DFT results

At the DFT (r2SCAN) level, C$_{5}$Hf$_{2}$Ta$_{4}$ in R$\bar{3}$m shows a shear modulus G of 198 GPa and a modulus of elasticity of 481 GPa.
At the r2SCAN+rVV10 level, 3R-niobium disulfide in R3m shows a cell volume per atom of 19.7 A^3/atom.
At the DFT (r2SCAN) level, Ho$_{2}$O$_{4}$SiTe in Pbcm shows a cell volume per atom of 14.5 A^3/atom.
At the DFT (r2SCAN) level, a (001)-oriented AuHgRe$_{2}$Ti$_{3}$ surface in P4/mmm shows a surface energy of 0.98 J/m².
At the the study of adsorption in HSE06+D4 (starting from r2SCAN's structures) level, the (110) surface of ZnAlCrS4 in Imma (slab: large) shows a HSE06-D4 adsorption energy of CO of -0.85 eV.
According to DFT (r2SCAN), interstitial H in Lu15In4TiN20 in R3m has a binding energy (BE) of one additional H atom of -0.92 eV, a relaxation volume Ω$_{rel}$ of an interstitial hydrogen atom of 5.9 Å³ and a H-induced change in net cell magnetic moment (one atom added) of 0.00 Bohr magnetons.
At the DFT (r2SCAN) level, Hf$_{3}$S$_{4}$ in P6$_{3}$/m shows a net magnetic moment μ of 0.00 μB/atom.
According to DFT (r2SCAN), Hf10Nb6C15 in Im-3m has a formation energy of -0.93 eV per atom.